DFT results

Crystal; Space group; System; Method; Density of states within about 0.4 eV of the Fermi level [states/eV per atom]
Ir3Rh3Sn2; R-3m; (1,1) superlattice; OFR2; 1.055
InSn; P-6m2; 3 + 3 superlattice; LDA; 0.519